DFT results

When low cristobalite (silicon(IV) oxide) is calculated with GGA-PBE, the total energy with respect to the C2221 structure is -0.49 meV atom⁻¹.